* IrCo2Ni(11-20) surface (P-6m2, hexagonal), slab thickness = 6.5 Å: r2SCAN+rVV10 D(E) averaged from about 0.2 eV below to about 0.2 eV above E_F 0.843 states/eV per atom, spin polarisation in the vicinity of the Fermi level -52.41 %, largest single-site spin moment (m_max) 2.194 Bohr magnetons
* InGa3N2Sb2 (R3m), (11-20) surface, 3.8 Å film: HSE06 hybrid DFT calculated band gap 2.09 eV
* AuCuIn4(101) surface (P4/mmm, tetragonal), slab thickness = 3.7 Å: DFT (PBEsol) calculated band gap 0.00 eV
* CaGa2SiN4(100) surface (I-42m, tetragonal), slab thickness = 9.8 Å: DFT-LDA (remark: doubtful: it includes the strain energy of another functional's geometry) surface energy 2.54 J/m^2
* Ag4Al3 (I4mm, tetragonal), Pb-for-Al substitution (site 1 of 3), 1 out of 15: HSE06 hybrid DFT (remark: doubtful) energy of substitution 0.86 eV
* HfCoSi3(100) surface (Cmmm, orthorhombic), slab thickness = 3.8 Å: DFT (PBEsol) calculated band gap 0.00 eV
* Sr2SbSnAs (P-1), neutral Sr-on-Sb antisite, 30-atom cell, from the pure elements: PET-OMAD-S (machine-learned potential) formation energy E_f 0.57 eV
* MgSnGe2O6 (R3, rhombohedral): r2SCAN+rVV10 E_form -1.91 eV per atom